DFT results

- Na3Li3Fe2F12 fluoride garnet: r²SCAN+U and HSE06 high-frequency dielectric constant 2.03, ionic dielectric constant 4.10, refraction index 1.42, Δn 0.000, below-bandgap Fresnel reflectance 0.031, clamped-ion polarisability 14.2 Å³ per formula unit
- cerium scandate (CeScO3) (Pnma): r²SCAN+U high-frequency edge of the phonon DOS 660 cm^-1, ⟨ωph⟩ 310 cm^-1, Debye temperature θD from the average phonon frequency 594 K, width of the widest forbidden frequency range between phonon bands 58 cm^-1, ZPVE 57.6 meV/atom, specific heat at constant volume at 298 K 0.435 J g⁻¹ K⁻¹